Simulation summary

Calculations on Sc2AgTiN4 in P-6m2 with WC yield a near-Fermi-level density of states (DOS, window half-width ≈ 0.4 eV) of 0.212 states/eV per atom. With r2SCAN, we obtain for a B substitutional on Si (B_Si) (site 2 of 5) in CSi5 in P3m1 (1 in every 20 substituted) a near-Fermi-level density of states (DOS, window half-width ≈ 0.4 eV) of 0.098 states/eV per atom. With LDA, we obtain for Hf3TiMo2N6 in P-62m a near-Fermi-level density of states (DOS, window half-width ≈ 0.4 eV) of 0.391 states/eV per atom and an excess enthalpy over a mechanical mixture of P-6m2 HfTiN2 and P-6m2 HfMoN2 of -54.20 meV/atom. Calculations on Hf2Zr2CN3 in R3m with r2SCAN yield a near-Fermi-level density of states (DOS, window half-width ≈ 0.4 eV) of 0.270 states/eV per atom. With PBE, we obtain for a neutral Hf antisite on the Zr site (Hf_Zr) (site 1 of 2) in HfZr3CN3 in Pmmm (periodic cell with 32 atoms) a near-Fermi-level density of states (DOS, window half-width ≈ 0.4 eV) of 0.292 states/eV per atom. Calculations on the neutral Hf vacancy (V_Hf) in HfZrCN in R3m (periodic cell with 28 atoms) with optB88-vdW yield a near-Fermi-level density of states (DOS, window half-width ≈ 0.4 eV) of 0.170 states/eV per atom. With PBEsol, we obtain for Ge substituting for In in Al3In in I4/mmm (1 in 9) (remark: doubtful) a near-Fermi-level density of states (DOS, window half-width ≈ 0.4 eV) of 0.388 states/eV per atom. Calculations on a neutral La vacancy in LaScH4 in R-3m (24-atom cell) with PBE yield a near-Fermi-level density of states (DOS, window half-width ≈ 0.4 eV) of 0.314 states/eV per atom. With PBE, we obtain for a neutral Cu vacancy (9-fold site) in Cu2Sb in P4/nmm (24-atom cell) a near-Fermi-level density of states (DOS, window half-width ≈ 0.4 eV) of 0.328 states/eV per atom. With PBE, we obtain for an Al substitutional on Zn (Al_Zn) in AuZnP3 in C2/m (25% Al doping) a near-Fermi-level density of states (DOS, window half-width ≈ 0.4 eV) of 0.264 states/eV per atom. With r2SCAN, we obtain for Ti2Pt2GeSi in Pmn21 (remark: doubtful: the average over energy may be far from the value at the Fermi level itself, and can even change the other way) a near-Fermi-level density of states (DOS, window half-width ≈ 0.4 eV) of 0.388 states/eV per atom. Calculations on the neutral C vacancy (V_C) (site 2 of 2) in epsilon-tungsten semicarbide (periodic cell with 27 atoms) with PBE yield a near-Fermi-level density of states (DOS, window half-width ≈ 0.4 eV) of 0.510 states/eV per atom. Calculations on P substituting for C (next to 6 Ta) in Ta3TiC4 in Pm-3m (1 in 16) with r2SCAN yield a near-Fermi-level density of states (DOS, window half-width ≈ 0.4 eV) of 0.298 states/eV per atom. With r2SCAN+D4, we obtain for the neutral Ca vacancy (V_Ca) in calcium diantimonide in Cmcm (periodic cell with 30 atoms) a near-Fermi-level density of states (DOS, window half-width ≈ 0.4 eV) of 0.332 states/eV per atom. Calculations on a 2D slab of ordered Sn0.5Si0.5Se2 with RPBE+D3 (remark: doubtful) yield a near-Fermi-level density of states (DOS, window half-width ≈ 0.4 eV) of 0.111 states/eV per atom. Calculations on neutral interstitial H (H_i) in ordered W0.5Mo0.5Te2 in P21/m (periodic cell with 24 atoms) with r2SCAN+D3(BJ) yield a near-Fermi-level density of states (DOS, window half-width ≈ 0.4 eV) of 0.298 states/eV per atom. With r2SCAN, we obtain for TiNbC2 in R-3m a near-Fermi-level density of states (DOS, window half-width ≈ 0.4 eV) of 0.294 states/eV per atom. With WC, we obtain for the neutral As vacancy (V_As) in Ga4PAsSb2 in P1 (periodic cell with 32 atoms) a near-Fermi-level density of states (DOS, window half-width ≈ 0.4 eV) of 0.199 states/eV per atom. With r2SCAN, we obtain for CaLaSn in P63/mmc a near-Fermi-level density of states (DOS, window half-width ≈ 0.4 eV) of 0.657 states/eV per atom. With WC, we obtain for the neutral Mg vacancy (V_Mg) in Mg2PtAg in P4/mmm (periodic cell with 32 atoms) a near-Fermi-level density of states (DOS, window half-width ≈ 0.4 eV) of 0.315 states/eV per atom. With PBEsol, we obtain for TaWC2 in P4/mmm a near-Fermi-level density of states (DOS, window half-width ≈ 0.4 eV) of 0.391 states/eV per atom and a highest Gamma-point phonon wavenumber of the calculated cell of 642.8 1/cm. With PBE, we obtain for a neutral O interstitial in Ag2VAlO4 in P-3m1 (32-atom cell) a near-Fermi-level density of states (DOS, window half-width ≈ 0.4 eV) of 0.228 states/eV per atom, a spin polarization around the Fermi energy of 70.65 %, a total magnetization of the cell of 5.867 μ_B and a maximum spin magnetic moment on a single atom of 1.395 μ_B. With GFN1-xTB (tight binding), we obtain for an Al substitutional on Ge (Al_Ge) (site 6 of 7) in Ge7C in Cm (3.57% Al doping) (remark: doubtful: this method may have relaxed the cell to another structure than the given one) a near-Fermi-level density of states (DOS, window half-width ≈ 0.4 eV) of 0.231 states/eV per atom. With PBE, we obtain for neutral interstitial B (B_i) in platinum (periodic cell with 27 atoms) (remark: doubtful) a near-Fermi-level density of states (DOS, window half-width ≈ 0.4 eV) of 1.345 states/eV per atom.